| Crystal | Space group | Method | Shear modulus G [GPa] | E-modulus [GPa] | Poisson ratio (ν) | Mass per unit volume [g/cm³] | Bulk modulus [GPa] | Universal anisotropy index A^U | observed |
|---|---|---|---|---|---|---|---|---|---|
| Al$_{6}$MgRu$_{5}$ | Immm | DFT-r2SCAN | 111 | 278 | 0.25 | 6.98 | 186 | 0.12 | - |
| C8H12CaN2O8 | P21/c | r²SCAN+rVV10 | 15.7 | 40.6 | 0.30 | 1.87 | 31.8 | 1.5 | - |
| cubic potassium cesium antimonide | - | r²SCAN+rVV10 | 10.9 | 26.7 | 0.22 | 3.54 | 15.9 | 0.43 | - |
| Ba2Sn6Bi | P-3m1 | DFT-r2SCAN | 10.7 | 29.7 | 0.38 | 6.82 | 42.0 | 1.2 | - |
| Al$_{3}$HfNi$_{3}$Zr$_{2}$ | Amm2 | DFT-r2SCAN | 73.7 | 190 | 0.29 | 7.26 | 151 | 1.5 | - |
| GeMnPt$_{5}$ | P4/mmm | DFT-r2SCAN | 78.4 | 209 | 0.33 | 16.7 | 210 | 0.37 | - |
| RuRhZnSn | F-43m | DFT-r2SCAN | 93.8 | 243 | 0.30 | 10.8 | 200 | 0.10 | - |
| LaY3S4 | Cmmm | DFT-r2SCAN | 44.8 | 116 | 0.30 | 4.99 | 95.3 | 2.8 | - |
| Sc2TaC2 | C2/c | DFT-r2SCAN | 114 | 272 | 0.20 | 6.73 | 147 | 0.25 | - |
| CaMg3(CO3)4 | R32 | DFT-r2SCAN | 47.2 | 124 | 0.31 | 2.89 | 104 | 1.7 | density 2.88 g/cm³ (huntite, 299 K, X-ray) |
| Ge$_{3}$Ir$_{4}$ScSr$_{2}$ | P$\bar{4}$m2 | DFT-r2SCAN | 54.5 | 143 | 0.31 | 10.4 | 127 | 0.16 | - |
| NiAs-type manganese(II) selenide | P6$_{3}$/mmc | DFT-r2SCAN | 33.2 | 86.1 | 0.29 | 5.63 | 69.8 | 0.12 | MnSe (Fm-3m): density 5.55 g/cm³ (288 K) |
| IrSbY | P$\bar{6}$2m | DFT-r2SCAN | 58.7 | 153 | 0.30 | 10.6 | 130 | 0.12 | - |
| La$_{4}$S$_{4}$Te$_{3}$ | C2/m | r²SCAN+rVV10 | 19.3 | 51.1 | 0.33 | 5.02 | 48.7 | 0.94 | - |
| HfInMn$_{4}$ | F$\bar{4}$3m | DFT-r2SCAN | 66.1 | 147 | 0.11 | 8.84 | 62.9 | 0.16 | - |
| AlCo$_{2}$Ga | P4/mmm | DFT-r2SCAN | 108 | 271 | 0.25 | 7.75 | 183 | 0.79 | - |
| F$_{2}$O$_{3}$TeZn$_{2}$ | Pnma | DFT-r2SCAN | 41.2 | 106 | 0.29 | 5.76 | 81.2 | 0.14 | - |
| Al$_{3}$CuMg$_{2}$ | P6$_{3}$/mmc | DFT-r2SCAN | 44.8 | 113 | 0.26 | 3.18 | 79.0 | 0.32 | - |
| CsH$_{3}$O$_{8}$Se$_{2}$ | P2$_{1}$/c | DFT-r2SCAN | 6.5 | 17.0 | 0.30 | 3.28 | 13.9 | 1.2 | - |
| Pd$_{3}$Sn$_{2}$Y | P6$_{3}$/mmc | DFT-r2SCAN | 38.3 | 104 | 0.35 | 9.25 | 116 | 0.12 | - |
| Ba$_{3}$In$_{2}$Si$_{2}$ | Immm | DFT-r2SCAN | 22.0 | 54.7 | 0.24 | 4.86 | 35.3 | 0.45 | - |
| Al$_{4}$Ca$_{3}$Zn$_{2}$ | C2/m | DFT-r2SCAN | 42.4 | 99.8 | 0.18 | 3.01 | 49.7 | 0.38 | - |
| BiInPd$_{6}$ | P4/mmm | DFT-r2SCAN | 53.9 | 145 | 0.34 | 12.1 | 153 | 0.22 | - |
| Al$_{3}$Ba$_{2}$Si$_{2}$ | C2/m | DFT-r2SCAN | 30.2 | 74.6 | 0.24 | 3.66 | 46.0 | 1.0 | - |